Computed values

Cs2Rb2Na8AsP3 (No. 42) was studied in DFT-HSE06, where its ρ equals 2.599 g cm⁻³, its mean nearest-neighbor separation equals 3.120 Å, its length of lattice vector a equals 9.991 Å, its lattice constant b equals 13.75 Å, its c lattice constant equals 14.67 Å and its mean As–neighbor distance (6 nearest neighbors) equals 3.017 Å.

Within TASK, the (100) surface of HfAgGe2 (P4/nmm) (9.6 Å film) is found to have a vacuum work function of 4.2 eV.

A 2D sheet of ZnSnO3 (No. 160) (2 layers) was studied in rev-vdW-DF2, where its cleavage energy equals 0.4 J/m^2.

The (110) surface of Sr2Pd3 (Cmce) (9.7 Å film) was studied in DFT-PBEsol, where its surface energy equals 1.1 J/m^2.